DFT results

| compound | symmetry | system | functional | remark | result |
|---|---|---|---|---|---|
| polar orthorhombic (Pca21) ZrO2 with Nb on 3.12% of the cation sites and N on 1.56% of the anion sites | - | stress-free, one quasi-random Zr31NbO63N cell | r²SCAN+rVV10 | - | ⟨Z*⟩ of Nb 6.07 e; ⟨Z*⟩ of Zr 5.39 e; ⟨Z*⟩ of O -2.70 e; ⟨Z*⟩ of N -3.26 e |
| hydroxyl-covered monoclinic ZrO2(-111) with a bridging OH density of 4.5 × 10¹⁴ cm⁻² | - | surface Zr atom (bonded to 6 O and H; 1.3 Å below the adsorbate-free surface's top heavy atom) beside reacted B2H6 (rearranged), coverage 0.75 × 10¹⁴ cm⁻² | r²SCAN ΔSCF on r²SCAN+rVV10 geometries | its lab check passed, but had no case like this; its calibration, in a metal, may not carry over; other products may be lower; less sure for a transition metal in a compound | zirconium 3d5/2 ionisation energy referred to the adsorbate-free surface's vacuum level after calibration against a single measured line 186.51 eV |
| amorphous oxide with a metal composition of In:Ga:Zn = 4:1:1 | - | O atom (bonded to 3 In; 2.59 Å from the defect) at an O vacancy holding one H (charge -1; as H on metal; the missing O was bonded to 4 In; nearest metals In at 1.8 Å, In at 2.0 Å, In at 2.6 Å, In at 2.8 Å and In at 3.4 Å) | r²SCAN | such values missed their lab check; a learned potential made the glass; it may ionize in a larger cell; metals trap two of the electrons, and in HSE06 such forms are almost never as stable as charge +1 | C_Q(¹⁷O) 5.40 MHz; quadrupolar asymmetry 0.24 |
| α-cristobalite SiO2(101) with 4.9 single silanols per nm² | - | Al atom (bonded to 4 C) of intact adsorbed Al2Me6, coverage 0.61 per nm² | PBEsol ΔSCF on r²SCAN+rVV10 geometries | not checked against measurements; partly dissociated, with a bond stretched by over 18% | core-level Al 2p3/2 binding-energy shift (relative to Al bonded to 4 C in gaseous Al2Me6) -0.83 eV |
| tetragonal B2Ta3 | P4/mbm | monocrystalline with (001) top facet, current flow along [100], zero surface specularity | r²SCAN + a Boltzmann size-effect model | not checked against measurements; its bulk resistivity comes from a calculation that missed its lab check | resistivity at 295 K for a film thickness of 5 nm 38.7 μΩ-cm; resistivity at 295 K for a film thickness of 10 nm 25.3 μΩ-cm; resistivity at 295 K for a film thickness of 20 nm 18.0 μΩ-cm |
| orthorhombic AuCaIn2 | Cmcm | r2SCAN-optimized geometry with lattice parameters a < c < b | r²SCAN+SOC + Boltzmann transport with a constant mean free path | not checked against measurements | transverse orbital magnetoresistance Δρ/ρ at Bλ = 100 T nm (averaged over three axes) 1.7 %; transverse orbital magnetoresistance Δρ/ρ at Bλ = 1000 T nm (averaged over three axes) 41 %; longitudinal orbital magnetoresistance Δρ/ρ at Bℓ = 100 T nm, averaged over three axes 0.53 %; longitudinal orbital magnetoresistance Δρ/ρ at Bℓ = 1000 T nm, averaged over three axes 12 % |
| Sc interstitial in a-Si3N4 | - | q = +2, EF = Eg/2 above the VBM, average of the lowest-energy sites of all cells | r²SCAN+rVV10 on r²SCAN geometries | not checked against measurements; a learned potential made the glass; the guest binds to a flaw of the glass in some cells; an electronic state is unsure; the glass settled further in some cells | dissolution energy relative to bulk Sc -1.11 eV; solution energy relative to a free Sc atom -5.31 eV |
| the aqueous reaction H3PO4 + Si(OH)2(CH2Cl)(OSiH3) → Si(OH)2(CH2Cl)(OP(O)(OH)2) + SiH3(OH) | - | undissociated molecules at 1 mol/L in pure water, no explicit solvent | PBE0-D3(BJ)/SMD//B3LYP-D4 | checked against only a few measurements | reaction Gibbs energy ΔrG at 25 °C 11.3 kJ mol⁻¹ |
| Si | Fd-3m | ordered alloy with As substituting for 1 of 8 Si atoms, neutral Si7As supercell, space group P-43m, uniaxial tension along [111], all other stress components relaxed | r²SCAN | - | d(Si–As) of the most stretched bond at tensile strain ε = 12.5% 2.774 Å; d(Si–As) of the most stretched bond at tensile strain ε = 15% 2.893 Å; d(Si–As) of the most stretched bond at tensile strain ε = 17.5% 3.014 Å; d(Si–As) of the most stretched bond at tensile strain ε = 20% 3.131 Å; d(Si–As) of the most stretched bond at tensile strain ε = 22.5% 3.244 Å; d(Si–As) of the most stretched bond at tensile strain ε = 25% 3.366 Å |
| clean Ru(0001) | - | reaction Ru(tmm)(CO)3 → Ru(tmm)(CO)2* + CO* (Ru(tmm)(CO)3 = tricarbonyl(trimethylenemethane)ruthenium) at a full inhibitor layer of HCOOH (bound by HCOOH → CHO2* + ½ H2; 7.6 per nm²), at a gas pressure of 10 Pa, in a 1.57 nm² simulation cell | transition-state theory on r²SCAN+rVV10 | not checked against measurements; the inhibitors move aside, over an unknown barrier; with estimated vibrations | log10(net TOF / s⁻¹) at 150 °C, without competing reactions -21.4; log10(net TOF / s⁻¹) at 250 °C, without competing reactions -17.5; log10(net TOF / s⁻¹) at 350 °C, without competing reactions -14.9 |
| dissociation of gaseous TiCl4(NH3) into TiCl4 and NH3 | - | - | ωB97M-V//ωB97X-D3(BJ) | not checked against measurements | energy required to break the bond at T = 0 K 0.66 eV |
| Σ79 (10 7 3)[-111] symmetric tilt grain boundary in bcc Mo | - | - | r²SCAN | this method missed its lab check | GBE 2.103 J/m²; excess volume per unit interface area 0.26 Å |
| amorphous InGaZnO4 of low density (4.75 g/cm³) | - | In atom (with a share of the trapped electrons; neighbours O at 2.10, 2.16, 2.18, 2.20 and 2.57 Å; nearest metal In at 3.04 Å; 1.93 Å from the defect) at an O vacancy (charge 0; the missing O was bonded to 3 In; nearest metals In at 1.8 Å, In at 1.9 Å, In at 2.3 Å, Ga at 3.2 Å and Zn at 3.6 Å) | r²SCAN | a learned potential made the glass | increase in s-electron count within the atomic sphere relative to the same atom without the defect 0.05 |
| Li2MgIn | Fm-3m | r2SCAN structure | r²SCAN + Boltzmann transport with a constant mean free path | this method missed its lab check | Hall carrier density at 295 K from the absolute value of the average Hall coefficient 5.27 ×10²² cm⁻³; Hall mobility μH at 295 K per nanometer of mean free path 1.02 cm²/Vs |
| SrHfO3 (perovskite, 8 f.u.) with Al-for-Hf substitution (×2) and O vacancy (×1) | - | lowest arrangement found, stress-free, space group Amm2, pseudocubic axes a ≤ b ≤ c | r²SCAN+rVV10 | not checked against measurements; includes local shifts around the defects | average polar shift of Hf in the a direction 0.004 Å; average b-axis polar displacement of hafnium atoms 0.004 Å; average Hf polar off-centering along c 0.000 Å; point-charge polarization with formal ionic charges 0.5 μC/cm2 |
| amorphous oxide with a metal composition of In:Ga:Zn = 2:1:2 | - | O atom (bonded to 2 In, 1 Ga and 1 Zn at 1.86 to 2.49 Å), no defects, quench #3 | LAK on r²SCAN geometries | such values missed their lab check; a learned potential made the glass | C_Q(¹⁷O) 2.94 MHz |